DFT results

Crystal & Space group & System & Functional & Remark & m_e* [m_0] \\
\hline
Lu₄Sc₂RhO₁₂ & P1 & - & HSE & doubtful & 1.50 \\
NaBiHf₂O₆ & C2/m & - & r²SCAN & - & 1.51 \\
BaSi₄O₉ & C2 & - & BLYP & - & 0.71 \\
NaCuMnSe2 & Cm & +1.6% biaxial strain in the (001) plane, other dimensions held & GGA-PBEsol & - & 0.17 \\
chalcopyrite magnesium germanium arsenide & - & +2.4% (100) biaxial strain, out-of-plane dimension fixed & GLLB-SC & - & 0.09 \\
strontium trisulfide & Aea2 & - & r²SCAN & doubtful: two programs disagree under PBEsol & 0.80 \\
Sr2CaSe3 & Cmcm & +2.25% shear strain between [001] and [010] & GGA-PBEsol & doubtful & 0.50 \\
MgPb₃S₄ & C2/m & (001) plane strained biaxially by -1% & GGA-PBEsol & - & 0.24 \\
C₁₈H₁₆O₄S₂ & P2₁/c & at p = 2 GPa & r2SCAN+D3(BJ) & doubtful: the cell isn't fully relaxed & 7.26 \\
SbSe2 & C2 & - & r2SCAN+D3(BJ) & doubtful & 0.30 \\
LiFeBr₂I₂ & C2 & - & r2SCAN+rVV10 & doubtful & 6.95 \\
CsSbTe₂ & R3m & under +2.4% shear between [0001] and [112̄0] & HSE & - & 0.16 \\
C₃H₅N₉ & P1̄ & +2% (001) biaxial strain, out-of-plane dimension fixed & r²SCAN & - & 2.56 \\
Cd₄SSe₃ & Pmm2 & lattice parameters set to Hg₄SSe₃ values & r2SCAN+rVV10 & - & 0.10 \\
Ba₂LaTaO₆ & R3̄ & +1.5% [11̄00] uniaxial strain, lateral dimensions fixed & r²SCAN & doubtful & 0.83 \\
Hf₂SnSiO₈ & Cmm2 & - & mBJ & - & 0.61 \\